crystal; case; functional; remark; isotropic hyperfine coupling constant A_iso of the 183W nucleus with the most spin density, charge state +3 [MHz]
W_Ga with added H near the a-Al2O3/a-InGa3Zn2O8 interface; 6.3 Å into the amorphous InGa3Zn2O8 from interface 1; HSE06 hybrid DFT; "one site in one model; this method missed its lab check"; -169.3
W_In with added H near the a-Al2O3/a-In3GaZn2O8 interface; 0.3 Å into the amorphous In3GaZn2O8 from interface 1; HSE06 hybrid DFT; "one site in one model; this method missed its lab check"; -156.3